1. ordered AlP0.5Sb0.5 (P-4m2), ε_[001] = +1.5%, uniaxial: LDA hole mass (harmonic mean over directions) 0.233 m_e, energy relative to the unstrained cell 1.153 meV/atom, uniaxial stress, positive in tension 1.054 GPa